First-principles data

| compound | system | functional | remark | e²qQ/h (⁹¹Zr) [MHz] |
|---|---|---|---|---|
| baddeleyite (zirconia) | Nb-Si pair (Nb$_\text{Zr}$–Si$_\text{Zr}$), charge 0, spin 1/2, about C1 symmetry, nucleus: Zr with 7 O at 2.03 to 2.31 Å, 3.94 Å from the atom with the most spin | PBEsol on HSE06 geometries | not checked against measurements | 31.0 |